Relaxed structures from a DFT study of Pt on Al's site in Ga7AlAs8 (F-43m)

They can include metastable forms and reference structures, such as a clean host or a free molecule. Learned potentials proposed many of the starting structures, and made any amorphous part.

A periodic cell (Al3As32Ga28Pt, charge +1), relaxed in r2SCAN:
64
Lattice="0 11.3396 0 -11.3396 0 0 0 0 11.3396" pbc="T T T"
Ga -8.509 2.827 0.009
As -7.088 1.421 1.429
As -1.412 1.423 1.413
As -9.914 4.248 1.429
As -4.247 4.265 1.417
As -7.072 7.091 1.418
As -1.397 7.103 1.397
As -9.913 9.924 1.414
As -4.233 9.94 1.396
Ga -2.821 0.004 2.822
Ga -11.337 2.836 2.839
Ga -5.637 2.857 2.848
Ga -8.475 5.696 2.848
Ga -2.808 5.696 2.805
Ga -11.333 8.515 2.822
Ga -5.637 8.526 2.805
Ga -8.501 11.338 2.84
As -9.922 1.415 4.249
As -1.423 4.266 4.248
As -4.225 7.108 4.213
As -7.07 9.91 4.247
As -1.4 9.937 4.233
As -4.254 1.408 4.253
As -9.927 7.081 4.25
As -7.074 4.259 4.355
Al -11.336 -0.001 5.647
Ga -2.858 2.863 5.641
Pt -5.614 5.722 5.619
Ga -8.471 8.473 5.641
Ga -2.814 8.522 5.636
Ga -5.676 -0.001 5.674
Ga -8.518 2.818 5.693
Ga -11.336 5.662 5.674
As -7.096 1.401 7.096
As -1.432 1.423 7.085
As -9.935 4.241 7.096
As -4.368 4.257 7.086
As -7.079 6.964 7.088
As -1.424 7.088 7.069
As -9.911 9.903 7.084
As -4.25 9.911 7.069
Ga -5.695 2.812 8.527
Ga -0.008 2.828 8.505
Ga -8.526 5.64 8.529
Ga -2.851 5.696 8.48
Ga -11.338 8.5 8.5
Ga -5.64 8.481 8.48
Ga -8.509 11.329 8.505
Ga -2.839 11.338 8.499
As -9.928 1.409 9.926
As -4.249 1.411 9.923
As -7.097 4.238 9.938
As -1.428 4.247 9.912
As -9.926 7.089 9.923
As -4.251 7.083 9.93
As -7.089 9.907 9.911
As -1.414 9.924 9.911
Al -5.648 -0.001 11.335
Ga -2.836 2.834 11.336
Al -11.337 5.689 11.336
Ga -5.676 5.662 11.336
Ga -8.503 8.501 11.335
Ga -2.821 8.516 11.333
Ga -11.338 11.338 11.338

A periodic cell (Al3As32Ga28Pt, charge +3), relaxed in r2SCAN with forces of up to 0.10 eV/Å left:
64
Lattice="0 11.3396 0 -11.3396 0 0 0 0 11.3396" pbc="T T T"
Ga -11.332 0.008 0.002
Ga -2.822 2.841 0.007
Ga -5.663 5.677 0.009
Al -0.005 5.699 0.016
Ga -8.499 8.518 0.007
Ga -2.823 8.517 0.012
Al -5.641 11.335 0.015
As -7.092 1.427 1.414
As -1.414 1.414 1.424
As -9.913 4.247 1.414
As -4.25 4.262 1.424
As -7.078 7.09 1.424
As -1.437 7.098 1.444
As -9.926 9.926 1.425
As -4.242 9.903 1.444
Ga -8.504 0.017 2.823
Ga -11.323 2.835 2.823
Ga -5.618 2.822 2.82
Ga -8.518 5.722 2.819
Ga -0.006 8.516 2.834
Ga -2.824 11.334 2.834
Ga -2.829 5.638 2.859
Ga -5.701 8.51 2.859
As -9.92 1.42 4.253
As -4.241 1.409 4.261
As -7.089 4.252 4.251
As -1.382 4.261 4.255
As -9.931 7.098 4.261
As -1.434 9.906 4.257
As -7.078 9.957 4.255
As -4.293 7.046 4.37
Ga -2.787 2.829 5.612
Ga -8.511 8.552 5.612
Ga -5.664 0.019 5.681
Ga -8.516 2.824 5.697
Pt -5.713 5.627 5.695
Ga -11.321 5.676 5.681
Al -0.004 11.335 5.651
Ga -2.807 8.534 5.751
As -7.081 1.423 7.089
As -1.407 1.428 7.102
As -9.918 4.258 7.089
As -4.221 4.285 7.053
As -7.055 7.118 7.053
As -1.386 7.095 7.102
As -9.911 9.932 7.102
As -4.245 9.954 7.102
Ga -8.496 0.014 8.514
Ga -2.817 0.028 8.523
Ga -11.326 2.844 8.514
Ga -5.688 2.845 8.51
Ga -8.496 5.652 8.51
Ga -2.8 5.732 8.523
Ga -11.311 8.523 8.523
Ga -5.609 8.539 8.523
As -9.921 1.419 9.93
As -4.247 1.436 9.927
As -1.413 4.25 9.927
As -7.073 4.267 9.927
As -9.904 7.093 9.927
As -4.251 7.088 9.938
As -7.09 9.926 9.926
As -1.413 9.927 9.93
Ga -8.498 2.842 11.33

A periodic cell (Al3As32Ga28Pt, charge -1, atomic moments summing to 1.3 μB), relaxed in r2SCAN:
64
Lattice="0 11.3396 0 -11.3396 0 0 0 0 11.3396" pbc="T T T"
Ga -8.503 2.833 0.003
As -7.083 1.415 1.419
As -1.416 1.42 1.414
As -9.919 4.253 1.42
As -4.248 4.257 1.424
As -7.078 7.089 1.424
As -1.397 7.093 1.397
As -9.916 9.92 1.414
As -4.243 9.941 1.398
Ga -2.829 0.002 2.829
Ga -11.338 2.834 2.838
Ga -2.826 5.709 2.825
Ga -11.335 8.507 2.829
Ga -5.626 8.51 2.825
Ga -8.503 11.338 2.838
Ga -5.677 2.856 2.857
Ga -8.478 5.66 2.857
As -1.426 4.256 4.247
As -4.221 7.114 4.218
As -7.079 9.911 4.247
As -1.398 9.939 4.242
As -9.931 1.405 4.252
As -4.253 1.413 4.251
As -7.075 4.26 4.317
As -9.923 7.083 4.25
Pt -5.618 5.717 5.619
Ga -2.827 8.508 5.624
Ga -8.505 2.832 5.655
Ga -2.859 2.856 5.676
Ga -0.001 5.664 5.671
Ga -8.477 8.474 5.675
Al -11.337 11.338 5.66
Ga -5.672 11.335 5.672
As -7.09 1.416 7.09
As -1.419 1.416 7.082
As -9.921 4.247 7.09
As -4.32 4.258 7.077
As -7.076 7.014 7.077
As -1.426 7.089 7.079
As -9.918 9.915 7.081
As -4.247 9.909 7.078
Ga -5.656 2.83 8.506
Ga -0.003 2.835 8.501
Ga -8.506 5.679 8.507
Ga -2.859 5.659 8.478
Ga -11.337 8.498 8.501
Ga -5.676 8.476 8.478
Ga -8.502 11.333 8.501
Ga -2.839 11.338 8.501
As -9.922 1.414 9.92
As -4.252 1.404 9.931
As -7.091 4.244 9.922
As -1.42 4.254 9.918
As -9.933 7.084 9.931
As -4.249 7.085 9.923
As -7.082 9.915 9.917
As -1.416 9.921 9.915
Ga -2.839 2.835 11.336
Al -11.337 5.675 11.337
Ga -5.671 5.665 11.338
Ga -8.502 8.497 11.336
Ga -2.829 8.508 11.337
Ga -11.338 11.338 11.337
Al -5.661 11.338 11.336

A periodic cell (Al3As32Ga28Pt, charge -3), relaxed in r2SCAN:
64
Lattice="0 11.3396 0 -11.3396 0 0 0 0 11.3396" pbc="T T T"
As -7.088 1.399 1.39
As -1.421 1.416 1.419
As -9.935 4.247 1.39
As -4.252 4.25 1.432
As -7.086 7.083 1.431
As -1.405 7.084 1.405
As -9.92 9.916 1.419
As -4.253 9.93 1.406
Ga -2.84 0 2.839
Ga -5.73 2.848 2.845
Ga 0.001 2.836 2.837
Ga -8.487 5.607 2.845
Ga -11.336 8.497 2.839
Ga -8.501 11.337 2.838
Ga -2.863 5.733 2.863
Ga -5.606 8.473 2.862
As -9.936 1.401 4.25
As -4.253 1.433 4.252
As -1.432 4.25 4.252
As -7.052 4.284 4.268
As -4.295 7.042 4.295
As -9.903 7.084 4.252
As -7.087 9.904 4.252
As -1.407 9.93 4.253
Ga -8.469 2.867 5.598
Ga -2.863 8.473 5.606
Ga -5.669 0 5.667
Ga -2.846 2.849 5.73
Ga -11.336 5.667 5.667
Pt -5.665 5.666 5.663
Ga -8.486 8.488 5.73
Al 0.001 11.335 5.655
As -7.049 7.062 7.05
As -7.078 1.445 7.078
As -1.391 1.4 7.088
As -9.89 4.258 7.077
As -4.271 4.284 7.052
As -1.431 7.083 7.086
As -9.935 9.944 7.088
As -4.253 9.906 7.085
Ga -8.491 0.014 8.49
Ga -11.32 2.844 8.489
Ga -5.599 2.867 8.468
Ga -2.846 5.607 8.486
Ga -8.469 5.738 8.468
Ga -5.73 8.489 8.485
Ga 0.001 8.498 8.5
Ga -2.838 11.337 8.5
As -9.916 1.419 9.916
As -4.251 1.401 9.935
As -1.39 4.246 9.933
As -7.079 4.257 9.89
As -9.935 7.085 9.935
As -4.253 7.084 9.903
As -7.089 9.944 9.933
As -1.419 9.917 9.921
Ga -11.337 0 11.337
Ga -8.491 2.844 11.32
Ga -2.838 2.837 11.338
Ga -5.668 5.667 11.336
Al 0 5.68 11.338
Ga -8.501 8.498 11.338
Ga -2.84 8.497 11.336
Al -5.656 11.334 11.338

A periodic cell (Al3As32Ga28Pt, charge -2, atomic moments summing to 0.7 μB), relaxed in r2SCAN:
64
Lattice="0 11.3396 0 -11.3396 0 0 0 0 11.3396" pbc="T T T"
Al -11.338 5.672 0.003
Ga -8.501 8.495 -0.001
Al -5.662 11.338 0.003
As -7.072 1.43 1.42
As -1.414 1.421 1.417
As -9.904 4.264 1.421
As -4.249 4.26 1.429
As -7.076 7.087 1.429
As -1.406 7.087 1.39
As -9.915 9.922 1.417
As -4.248 9.929 1.39
Ga -8.495 0.006 2.834
Ga -11.33 2.842 2.834
Ga -2.84 5.725 2.844
Ga -5.61 8.496 2.845
Ga -0.003 8.501 2.824
Ga -2.834 11.332 2.823
Ga -5.681 2.872 2.885
Ga -8.458 5.652 2.888
As -9.928 1.409 4.249
As -1.427 4.249 4.246
As -7.087 9.909 4.246
As -1.406 9.93 4.241
As -4.239 1.409 4.252
As -7.028 4.302 4.346
As -9.923 7.097 4.253
As -4.272 7.063 4.25
Ga -8.484 2.85 5.635
Ga -2.852 8.484 5.605
Ga -2.814 2.813 5.702
Pt -5.621 5.717 5.728
Ga 0 5.664 5.666
Ga -8.521 8.523 5.704
Ga -5.673 11.335 5.666
Al 0.001 11.337 5.655
As -4.271 4.199 7.027
As -7.136 7.066 7.031
As -7.085 1.425 7.088
As -1.389 1.39 7.092
As -9.91 4.251 7.086
As -1.437 7.081 7.075
As -9.947 9.947 7.092
As -4.255 9.9 7.075
Ga -2.868 5.61 8.449
Ga -8.5 0.004 8.499
Ga -11.331 2.837 8.499
Ga -5.616 2.834 8.485
Ga -8.503 5.721 8.486
Ga -5.727 8.472 8.451
Ga -0.007 8.494 8.498
Ga -2.842 11.33 8.498
As -9.912 1.424 9.928
As -4.248 1.391 9.94
As -7.08 4.257 9.886
As -1.412 4.251 9.922
As -9.946 7.089 9.942
As -4.263 7.074 9.88
As -7.086 9.925 9.924
As -1.42 9.916 9.916
Ga -11.337 -0.001 11.336
Ga -2.841 2.835 11.338
Ga -8.483 2.852 11.334
Ga -5.67 5.666 11.329
Ga -2.844 8.491 11.317

A periodic cell (Al3As32Ga28Pt, atomic moments summing to 0.7 μB), relaxed in r2SCAN:
64
Lattice="0 11.3396 0 -11.3396 0 0 0 0 11.3396" pbc="T T T"
Ga -8.494 2.84 0.007
Ga -2.842 2.839 0
Ga -8.497 8.494 0
As -7.076 1.43 1.432
As -1.412 1.426 1.411
As -9.906 4.258 1.43
As -4.251 4.265 1.431
As -7.071 7.086 1.432
As -1.402 7.097 1.395
As -9.909 9.924 1.411
As -4.239 9.934 1.396
Ga -8.497 0.004 2.836
Ga -2.824 0.001 2.818
Ga -11.332 2.838 2.836
Ga -2.816 5.705 2.828
Ga -11.336 8.513 2.818
Ga -5.629 8.519 2.829
Ga -5.649 2.869 2.885
Ga -8.47 5.686 2.883
As -9.929 1.407 4.246
As -1.42 4.256 4.246
As -4.218 7.116 4.23
As -7.08 9.915 4.245
As -1.395 9.941 4.23
As -4.243 1.402 4.254
As -9.934 7.093 4.252
As -7.089 4.251 4.379
Pt -5.622 5.714 5.617
Ga -2.809 8.525 5.632
Ga -8.529 2.806 5.694
Ga -2.827 2.83 5.663
Ga -11.337 5.66 5.67
Ga -8.507 8.509 5.661
Al -11.337 11.338 5.655
Ga -5.676 11.338 5.67
As -4.325 4.22 7.034
As -7.119 7.008 7.03
As -7.095 1.401 7.1
As -1.412 1.406 7.089
As -9.935 4.239 7.099
As -1.421 7.089 7.071
As -9.929 9.924 7.09
As -4.247 9.912 7.07
Ga -5.667 2.823 8.503
Ga -0.008 2.828 8.512
Ga -8.514 5.667 8.502
Ga -2.865 5.671 8.452
Ga -11.337 8.498 8.505
Ga -5.666 8.467 8.45
Ga -8.507 11.327 8.512
Ga -2.839 11.338 8.504
As -9.918 1.418 9.931
As -4.252 1.411 9.928
As -7.089 4.247 9.915
As -1.433 4.255 9.911
As -9.925 7.084 9.928
As -4.26 7.076 9.906
As -7.08 9.902 9.911
As -1.416 9.92 9.915
Ga -11.336 -0.001 11.338
Al -5.651 -0.001 11.337
Al -11.337 5.684 11.337
Ga -5.674 5.663 11.336
Ga -2.832 8.505 11.326

A periodic cell (Al3As32Ga28Pt, atomic moments summing to 1.9 μB), relaxed in r2SCAN:
64
Lattice="0 11.3396 0 -11.3396 0 0 0 0 11.3396" pbc="T T T"
Al -0.004 5.679 0.003
Ga -2.831 8.505 0
Al -5.655 11.33 0.003
As -7.086 1.414 1.406
As -1.416 1.411 1.413
As -9.921 4.249 1.407
As -4.246 4.251 1.409
As -7.085 7.09 1.409
As -1.42 7.088 1.419
As -9.925 9.92 1.413
As -4.247 9.916 1.42
Ga -8.506 0.004 2.825
Ga -11.332 2.83 2.826
Ga -5.66 2.835 2.824
Ga -8.501 5.676 2.825
Ga -2.839 5.668 2.839
Ga -5.668 8.497 2.839
Ga -0.001 8.504 2.83
Ga -2.832 11.336 2.832
As -9.926 1.409 4.249
As -4.251 1.417 4.249
As -7.087 4.249 4.239
As -1.408 4.25 4.245
As -9.92 7.086 4.249
As -7.087 9.928 4.245
As -1.421 9.915 4.246
As -4.277 7.059 4.277
Ga -5.666 -0.001 5.667
Ga -8.502 2.834 5.661
Ga -2.825 2.836 5.658
Pt -5.688 5.646 5.683
Ga -11.336 5.67 5.667
Ga -8.5 8.509 5.659
Ga -2.839 8.496 5.668
Al -0.004 11.331 5.654
As -7.081 1.42 7.081
As -1.407 1.415 7.085
As -9.916 4.255 7.082
As -4.242 4.252 7.083
As -7.083 7.092 7.083
As -1.41 7.091 7.087
As -9.92 9.929 7.085
As -4.245 9.926 7.087
Ga -8.498 0.005 8.498
Ga -2.826 0.005 8.505
Ga -11.331 2.838 8.498
Ga -5.661 2.834 8.502
Ga -8.501 5.675 8.502
Ga -2.826 5.676 8.5
Ga -11.331 8.51 8.504
Ga -5.66 8.51 8.501
As -9.918 1.418 9.916
As -4.249 1.409 9.926
As -1.408 4.249 9.92
As -7.082 4.254 9.916
As -9.927 7.087 9.926
As -4.249 7.087 9.919
As -7.087 9.928 9.92
As -1.414 9.921 9.924
Ga -11.334 0.002 11.333
Ga -8.499 2.837 11.33
Ga -2.828 2.832 11.331
Ga -5.667 5.67 11.334
Ga -8.504 8.508 11.331

A periodic cell (Al3As32Ga28Pt, charge +2, atomic moments summing to 0.6 μB), relaxed in r2SCAN:
64
Lattice="0 11.3396 0 -11.3396 0 0 0 0 11.3396" pbc="T T T"
Al -0.004 5.694 0.001
Ga -2.821 8.517 0.003
Al -5.644 11.334 0.001
As -7.091 1.423 1.415
As -1.414 1.417 1.412
As -9.915 4.247 1.414
As -4.247 4.258 1.407
As -7.079 7.091 1.408
As -1.42 7.095 1.418
As -9.921 9.924 1.413
As -4.242 9.919 1.418
Ga -8.505 0.009 2.825
Ga -11.33 2.834 2.824
Ga -5.621 2.834 2.821
Ga -8.504 5.716 2.822
Ga -2.824 5.659 2.824
Ga -5.678 8.513 2.824
Ga -0.003 8.516 2.821
Ga -2.822 11.335 2.821
As -9.923 1.416 4.245
As -1.406 4.259 4.246
As -9.935 7.087 4.249
As -7.08 9.93 4.244
As -1.42 9.918 4.241
As -4.252 1.403 4.25
As -7.086 4.252 4.277
As -4.281 7.056 4.28
Ga -2.825 2.837 5.618
Ga -8.501 8.513 5.619
Al -0.004 11.334 5.644
Ga -5.673 0.003 5.671
Ga -8.517 2.821 5.688
Pt -5.688 5.65 5.68
Ga -11.334 5.667 5.672
Ga -2.825 8.514 5.678
As -7.085 1.413 7.085
As -1.418 1.426 7.088
As -9.925 4.251 7.084
As -4.283 4.258 7.082
As -7.08 7.055 7.082
As -1.409 7.092 7.078
As -9.913 9.92 7.089
As -4.246 9.931 7.079
Ga -8.502 0.005 8.501
Ga -2.825 0.009 8.504
Ga -11.334 2.836 8.502
Ga -5.691 2.823 8.516
Ga -8.517 5.648 8.516
Ga -2.823 5.719 8.503
Ga -11.329 8.512 8.504
Ga -5.619 8.515 8.503
As -9.924 1.414 9.921
As -4.247 1.417 9.92
As -1.419 4.247 9.912
As -7.087 4.253 9.925
As -9.921 7.092 9.92
As -4.25 7.088 9.935
As -7.091 9.92 9.911
As -1.413 9.924 9.919
Ga -11.334 0.004 11.334
Ga -8.504 2.834 11.332
Ga -2.826 2.834 11.33
Ga -5.673 5.666 11.334
Ga -8.504 8.512 11.331

A periodic cell (Al7As64Ga56Pt, charge +1), relaxed in r2SCAN:
128
Lattice="-11.3396 0 11.3396 0 11.3396 11.3396 -11.3396 11.3396 0" pbc="T T T"
Ga -2.822 2.828 0.019
Ga -5.655 5.678 0.021
As -1.418 1.388 1.427
As -4.245 4.247 1.428
As -7.078 7.09 1.431
As -9.919 9.916 1.418
Ga -5.668 2.832 2.841
Ga -0.005 2.83 2.828
Ga -8.497 5.667 2.842
Ga -11.337 8.497 2.843
As -1.417 4.248 4.248
As -9.911 12.772 4.243
As -4.251 1.406 4.252
As -7.08 4.252 4.258
As -9.911 7.09 4.257
As -4.248 7.092 4.252
As -12.77 9.892 4.265
As -7.078 9.938 4.256
Ga -8.499 2.832 5.665
Ga -2.838 2.834 5.666
Ga -11.326 5.678 5.676
Al -5.669 5.679 5.665
Ga -8.496 8.517 5.671
Al -11.341 11.345 5.668
As -7.082 1.406 7.078
As -9.916 4.248 7.085
As -4.256 4.256 7.073
As -12.731 7.087 7.112
As -7.085 7.093 7.081
As -1.42 7.093 7.076
As -15.592 9.904 7.083
As -4.252 9.939 7.077
As -9.908 9.95 7.077
As -12.76 12.756 7.079
As -7.064 12.816 7.072
As -9.932 15.601 7.073
Ga -11.323 2.828 8.507
Ga -5.666 2.834 8.489
Ga -8.503 5.675 8.494
Ga -2.837 5.67 8.488
Ga -11.317 8.534 8.501
Ga -5.672 8.519 8.489
Ga -14.173 11.335 8.498
Ga -8.489 11.375 8.487
Ga -11.345 14.171 8.497
Ga -8.49 16.957 8.509
Ga -14.073 5.68 8.608
As -9.909 1.39 9.908
As -7.088 4.249 9.905
As -9.917 7.097 9.908
As -4.254 7.095 9.901
As -18.411 9.895 9.908
As -12.752 9.932 9.921
As -7.079 9.95 9.902
As -1.408 9.915 9.918
As -15.594 12.754 9.908
As -9.919 12.771 9.915
As -4.231 12.758 9.93
As -12.757 15.599 9.91
As -7.07 15.591 9.949
As -9.906 18.428 9.913
As -12.701 4.226 9.975
As -15.56 7.089 9.956
Ga -8.505 2.829 11.319
Al -11.337 5.697 11.335
Ga -5.679 5.682 11.309
Ga -19.83 8.498 11.344
Ga -8.511 8.537 11.302
Ga -2.838 8.499 11.33
Al -17.004 11.343 11.331
Al -5.669 11.342 11.342
Ga -11.34 11.353 11.334
Ga -14.172 14.169 11.318
Al -11.337 16.991 11.336
Ga -11.332 22.67 11.337
Ga -14.166 8.534 11.366
Ga -8.505 14.166 11.353
As -9.971 4.229 12.697
As -7.112 7.096 12.711
As -9.926 9.933 12.745
As -15.602 15.598 12.724
As -12.758 7.096 12.762
As -15.595 9.949 12.769
As -4.256 9.9 12.76
As -18.433 12.767 12.752
As -12.76 12.772 12.754
As -7.082 12.752 12.762
As -9.919 15.597 12.759
As -12.763 18.429 12.761
Ga -8.602 5.694 14.056
Ga -14.171 5.674 14.178
Ga -17 8.517 14.183
Ga -11.359 8.534 14.168
Ga -19.84 11.343 14.173
Ga -8.507 11.337 14.169
Ga -14.184 11.373 14.186
Ga -17.021 14.219 14.168
Ga -11.331 14.17 14.173
Ga -14.178 16.959 14.165
Ga -17.038 19.801 14.166
Ga -14.18 22.652 14.184
As -18.497 15.753 15.493
As -9.944 7.093 15.56
As -12.765 9.948 15.595
As -7.087 9.906 15.582
As -15.604 12.816 15.604
As -9.917 12.754 15.591
As -12.742 15.597 15.599
As -15.657 18.343 15.625
Ga -11.347 5.681 16.993
Ga -14.176 8.517 17.003
Al -11.332 11.343 17.007
Ga -17.005 11.367 17.006
Ga -19.824 14.23 16.99
Ga -14.18 14.222 17.032
Pt -16.998 16.848 17.009
Ga -19.821 19.79 16.977
Ga -14.196 19.783 17.037
Ga -17.009 22.663 17.002
As -9.903 9.895 18.41
As -12.755 12.767 18.434
As -18.365 18.339 18.375
As -15.517 15.724 18.522
Ga -14.166 11.339 19.843
Ga -22.671 19.836 19.831
Ga -16.973 19.79 19.837
Ga -19.828 22.652 19.829
Ga -16.981 14.206 19.858

A periodic cell (Al7As64Ga56Pt, charge -1, atomic moments summing to 1.3 μB), relaxed in r2SCAN:
128
Lattice="-11.3396 0 11.3396 0 11.3396 11.3396 -11.3396 11.3396 0" pbc="T T T"
Ga -2.823 2.829 0.007
Ga -11.333 11.337 0.003
As -1.416 1.406 1.426
As -4.25 4.253 1.416
As -7.084 7.088 1.419
As -9.916 9.919 1.419
Ga -5.669 2.834 2.834
Ga -11.345 8.509 2.835
As -4.252 1.411 4.25
As -7.086 4.255 4.254
As -1.41 4.254 4.25
As -9.926 7.089 4.254
As -4.25 7.089 4.252
As -12.762 9.91 4.262
As -7.082 9.933 4.257
As -9.921 12.756 4.253
Ga -2.833 2.836 5.665
Al -5.672 5.678 5.666
Ga -8.507 8.513 5.668
Al -11.344 11.343 5.661
As -7.088 1.412 7.081
As -9.928 4.253 7.084
As -4.254 4.257 7.078
As -12.761 7.091 7.099
As -7.089 7.091 7.084
As -1.412 7.09 7.082
As -15.596 9.906 7.08
As -9.917 9.942 7.08
As -4.252 9.933 7.082
As -12.758 12.757 7.083
As -7.073 12.804 7.078
As -9.913 15.599 7.079
Ga -11.334 2.828 8.513
Ga -5.671 2.837 8.497
Ga -8.51 5.673 8.502
Ga -2.833 5.672 8.498
Ga -11.335 8.515 8.493
Ga -5.669 8.513 8.5
Ga -14.185 11.335 8.492
Ga -8.489 11.366 8.487
Ga -11.338 14.185 8.493
Ga -14.126 5.65 8.554
As -9.911 1.405 9.919
As -7.088 4.254 9.918
As -15.581 7.088 9.921
As -9.924 7.096 9.919
As -4.252 7.091 9.916
As -18.414 9.911 9.917
As -12.762 9.926 9.916
As -7.082 9.94 9.913
As -1.41 9.917 9.923
As -4.241 12.743 9.938
As -15.594 12.758 9.916
As -9.923 12.765 9.914
As -12.754 15.598 9.92
As -7.081 15.594 9.916
As -9.913 18.424 9.918
As -12.717 4.241 9.961
Ga -17.005 5.674 11.332
Al -11.335 5.678 11.342
Ga -5.674 5.679 11.339
Ga -19.84 8.507 11.334
Ga -14.183 8.513 11.344
Ga -8.499 8.515 11.326
Al -17.014 11.343 11.334
Ga -11.345 11.347 11.333
Al -5.663 11.337 11.347
Ga -19.844 14.171 11.339
Ga -14.183 14.185 11.335
Ga -8.501 14.18 11.336
Al -11.338 17.014 11.338
Ga -14.17 19.844 11.342
As -9.949 4.244 12.725
As -7.098 7.094 12.749
As -9.928 9.927 12.748
As -12.756 7.095 12.755
As -15.596 9.94 12.761
As -4.255 9.913 12.758
As -18.423 12.757 12.754
As -12.764 12.766 12.753
As -7.088 12.756 12.756
As -15.597 15.6 12.757
As -9.926 15.594 12.752
As -12.76 18.425 12.761
Ga -8.542 5.658 14.129
Ga -14.169 5.671 14.172
Ga -17.008 8.513 14.176
Ga -11.346 8.515 14.178
Ga -19.843 11.348 14.173
Ga -8.502 11.335 14.175
Ga -14.19 11.367 14.189
Ga -22.672 14.17 14.171
Ga -17.044 14.217 14.188
Ga -11.346 14.182 14.178
Ga -14.2 17.022 14.197
Ga -8.508 17.01 14.174
Ga -16.992 19.811 14.19
Ga -14.171 22.663 14.177
As -18.469 15.669 15.544
As -9.919 7.095 15.576
As -12.76 9.94 15.593
As -7.09 9.905 15.585
As -15.599 12.804 15.605
As -9.924 12.754 15.587
As -12.767 15.592 15.595
As -15.653 18.37 15.635
Ga -11.326 5.679 17
Ga -14.171 8.513 17.007
Al -11.33 11.339 17.015
Ga -17.007 11.369 17.009
Ga -19.825 14.217 16.971
Ga -8.509 14.174 17.006
Pt -16.987 16.861 17.019
Ga -11.355 17.015 17.011
Ga -19.816 19.808 17.024
Ga -14.205 19.803 16.992
Ga -17.013 22.665 17.002
Ga -14.178 14.204 17.061
As -9.913 9.912 18.417
As -12.743 12.747 18.433
As -18.372 18.365 18.366
As -15.533 15.636 18.496
Ga -14.165 11.339 19.849
Ga -16.961 14.197 19.85
Ga -19.815 17.021 19.819
Ga -22.667 19.844 19.842
Ga -17.024 19.804 19.815
Ga -19.839 22.662 19.843

A periodic cell (Al7As64Ga56Pt, charge -2, atomic moments summing to 0.7 μB), relaxed in r2SCAN:
128
Lattice="-11.3396 0 11.3396 0 11.3396 11.3396 -11.3396 11.3396 0" pbc="T T T"
As -1.414 1.419 1.414
As -4.255 4.254 1.403
As -7.086 7.084 1.405
As -9.918 9.915 1.41
Ga -2.836 5.666 2.829
As -4.25 1.416 4.246
As -9.924 7.084 4.248
As -12.737 9.934 4.248
As -9.938 12.735 4.246
As -7.084 4.255 4.252
As -1.412 4.255 4.251
As -4.252 7.088 4.252
As -7.083 9.925 4.252
Ga -8.505 2.836 5.671
Ga -2.836 2.838 5.667
Al -5.67 5.675 5.669
Ga -8.503 8.503 5.665
Ga -2.833 8.506 5.675
Al -11.342 11.343 5.667
As -7.088 1.417 7.092
As -9.926 4.254 7.088
As -4.256 4.258 7.087
As -12.776 7.085 7.085
As -7.084 7.087 7.09
As -1.413 7.086 7.091
As -15.585 9.928 7.09
As -9.92 9.923 7.083
As -4.253 9.925 7.089
As -12.754 12.767 7.09
As -7.084 12.776 7.084
As -9.901 15.589 7.075
Ga -11.341 2.83 8.516
Ga -5.672 2.839 8.512
Ga -8.502 5.665 8.511
Ga -11.344 8.492 8.494
Ga -5.664 8.505 8.513
Ga -14.182 11.349 8.505
Ga -8.49 11.345 8.496
Ga -2.824 11.336 8.514
Ga -11.33 14.194 8.5
Ga -14.175 17.012 8.512
As -9.915 1.418 9.924
As -12.735 4.255 9.938
As -7.081 4.257 9.938
As -15.592 7.082 9.892
As -9.917 7.087 9.927
As -4.252 7.085 9.936
As -18.42 9.923 9.924
As -12.761 9.92 9.919
As -7.082 9.922 9.929
As -1.41 9.914 9.925
As -4.244 12.736 9.936
As -15.591 12.768 9.935
As -9.922 12.759 9.919
As -12.758 15.596 9.934
As -7.076 15.587 9.889
As -9.906 18.415 9.905
Al -11.338 5.663 11.34
Ga -14.192 8.492 11.327
Ga -22.674 11.341 11.338
Al -17.019 11.342 11.335
Ga -11.342 11.338 11.34
Al -5.659 11.342 11.343
Ga -8.496 14.193 11.322
Al -11.338 17.023 11.337
Ga -8.488 8.492 11.357
Ga -19.849 14.174 11.352
Ga -14.189 14.197 11.367
Ga -17.009 17.015 11.373
Ga -14.167 19.85 11.35
As -9.937 4.258 12.742
As -4.25 9.934 12.744
As -18.426 12.744 12.748
As -7.09 12.763 12.746
As -9.929 15.595 12.75
As -12.76 7.088 12.754
As -7.083 7.085 12.794
As -15.596 9.926 12.753
As -9.922 9.921 12.761
As -12.761 12.76 12.762
As -15.606 15.598 12.801
As -12.764 18.42 12.768
Ga -11.332 2.835 14.165
Ga -17.012 8.504 14.168
Ga -11.337 8.493 14.187
Ga -19.847 11.34 14.165
Ga -14.191 11.349 14.189
Ga -8.501 11.347 14.178
Ga -17.072 14.191 14.209
Ga -11.356 14.194 14.186
Ga -5.669 14.176 14.167
Ga -19.829 16.953 14.197
Ga -8.504 17.008 14.167
Ga -14.23 17.059 14.24
Ga -16.968 19.844 14.198
Ga -11.341 19.848 14.166
Ga -14.165 22.674 14.164
As -9.902 7.086 15.592
As -12.758 9.926 15.596
As -7.091 9.925 15.585
As -15.597 12.781 15.601
As -9.929 12.764 15.591
As -18.432 15.609 15.616
As -12.786 15.594 15.607
As -15.651 18.456 15.668
Al -11.335 11.34 17.018
Ga -17.008 11.357 17.011
Ga -19.835 14.175 16.951
Pt -16.981 16.949 16.988
Ga -22.661 17.014 17.009
Ga -11.356 17.011 17.009
Ga -19.819 19.834 17.039
Ga -14.181 19.852 16.976
Ga -17.01 22.672 17.007
Ga -14.192 14.184 17.075
As -18.348 18.414 18.338
As -9.927 9.926 18.425
As -12.741 12.739 18.434
As -15.602 15.605 18.428
Ga -16.947 14.176 19.827
Ga -19.784 17.042 19.778
Ga -14.186 16.951 19.826
Ga -22.667 19.848 19.848
Ga -17.038 19.828 19.808
Ga -19.847 22.67 19.852
Ga -17.01 17.01 22.649
Ga -14.164 14.172 22.669
Ga -19.844 19.847 22.663
